Calculated properties

Mg3ZnSeTe3 (space group Cm), -1.5% biaxial strain in the (100) plane; DSH; computed E_gap: 3.12 eV
RbIF2 (space group P63/mmc); PBEsol+D3(BJ); me*: 0.83 m_e
Cl (space group Cmce), at 2 GPa; HISS; computed minimum direct energy gap: 5.087 eV
Au3Cu5 (space group Cmmm), at 9 GPa; DFT-PBEsol; N(E) within ~0.2 eV of EF: 0.277 states/eV per atom
TaNiCuAl (space group F-43m); DFT-PBEsol; K0: 193 GPa
CdAs2 (space group I4122), -1.5% biaxial strain in the (110) plane; DFT-PBEsol (remark: without LO-TO splitting); highest phonon wavenumber at q = 0 (without LO–TO splitting): 257 1/cm
AgSbSe (space group C2/m); r2SCAN+D4+SOC; enthalpy of formation: -0.07 eV per atom
half-Heusler NbIrGe, -1.5% uniaxial strain along [111]; DFT-HSE06; computed minimum direct energy gap: 1.923 eV